Calculated properties

We ran PBEsol on r2SCAN+rVV10 geometries on an unsupported 6-cation-layer Hf0.5Zr0.5O2 (101) slab cleaved from the tetragonal P42/nmc phase (indexed on a 3.6 × 3.6 × 5.2 Å cell, Hf and Zr in alternate planes, bare, doped with 1 Ge for Hf per 45 Å² cell, dopants in the second cation layer) (remark: not checked against measurements) and found that its energy of solution of germanium from rutile GeO2, forming monoclinic HfO2 is 0.055 eV per Ge and its doping-induced change in the vacuum level difference (dopant-side surface minus opposite surface) is 0.09 eV.